Simulation summary

We ran r2SCAN+U on Mg3CdV4F16 (Immm) and found that its highest magnetic moment on any atom is 2.27 Bohr magnetons, its saturation magnetization is 0.00 T and its energy change from FM to the most stable non-FM ordering is -15 meV per magnetic atom.